Simulation summary

| formula | space group | method | remark | E$_{form}$ [eV per atom] | expt. |
|---|---|---|---|---|---|
| thenardite-type cadmium orthosilicate | - | PBE+D3 | - | -1.87 | - |
| monoclinic zirconium triselenide | P2$_{1}$/m, no. 11 | revTPSS | - | -1.15 | - |
| hexagonal chromium(I) hydride | P6$_{3}$/mmc, no. 194 | AM05 | - | -0.09 | formation enthalpy = -6 kJ/mol (298 to 423 K) |
| bixbyite-type thallium sesquioxide | - | vdW-DF2 | - | -0.76 | formation enthalpy = -395 kJ/mol (C-M2O3 type, 298 K) |
| CuMnO2 | C2/m | DFT (PBE) | - | -1.21 | - |
| δ-YH2 | Fm-3m | PBE+D3 | - | -0.78 | formation enthalpy = -54 kcal/mol (298.15 K) |
| tremolite Ca$_{2}$Mg$_{5}$Si$_{8}$O$_{22}$(OH)$_{2}$ | - | RPBE | - | -2.58 | formation enthalpy = -2951.5 kcal/mol (tremolite) |
| orthorhombic Pb$_{3}$(B$_{3}$O$_{7}$)(NO$_{3}$) | Pnma, no. 62 | r²SCAN+D3 | - | -1.75 | - |
| hexagonal Fe$_{2}$BP$_{3}$O$_{12}$ | P6$_{3}$/m, no. 176 | PBE+D3 | D3 may have made this false | -1.97 | - |
| NaYbP2S6 | P-1 | DFT (PBE) | - | -0.80 | - |
| scheelite-type barium tungsten oxide | - | DFT (PBE) | - | -2.68 | formation enthalpy = -402 kcal/mol (298 K) |
| orthorhombic YAu$_{3}$ | Pmmn, no. 59 | revPBE | - | -0.72 | - |